Sn5Te6 in R-3m, no. 166
functional: r2SCAN
bulk elastic modulus: 29 GPa

In2AgLa3Se8 in Cmc21, no. 36
functional: r2SCAN
bulk elastic modulus: 61 GPa

HfNi2S4 in I41/a, no. 88
functional: r2SCAN
bulk elastic modulus: 125 GPa

ScTi5N6 in C2/m
functional: r2SCAN
bulk elastic modulus: 281 GPa

magnesium heptaboride (MgB7) in Imma, no. 74
functional: r2SCAN+rVV10
bulk elastic modulus: 192 GPa

ThInY2N2 in P63/mmc, no. 194
functional: PBEsol
bulk elastic modulus: 107 GPa

Cu7RuH6 in Fm-3m, no. 225
functional: r2SCAN
bulk elastic modulus: 160 GPa

V2TaO6N in Pa-3, no. 205
functional: r2SCAN
bulk elastic modulus: 96 GPa

Ga2Pd2O7 in C2/m, no. 12
functional: r2SCAN
bulk elastic modulus: 73 GPa

AgSrP in P63/mmc, no. 194
functional: r2SCAN+rVV10
bulk elastic modulus: 64 GPa

Al3Ni2Tb in P6/mmm, no. 191
functional: r2SCAN
bulk elastic modulus: 124 GPa

SnPdMgCa in F-43m, no. 216
functional: r2SCAN+rVV10
bulk elastic modulus: 69 GPa

NbTiS2 in Imm2, no. 44
functional: PBEsol
bulk elastic modulus: 178 GPa

nickel monophosphide (NiP) in Fm-3m, no. 225
functional: r2SCAN
bulk elastic modulus: 62 GPa

Ga6PdY in P4/mmm, no. 123
functional: r2SCAN
bulk elastic modulus: 89 GPa

NbAu3Te4 in Fmm2, no. 42
functional: r2SCAN+rVV10
bulk elastic modulus: 35 GPa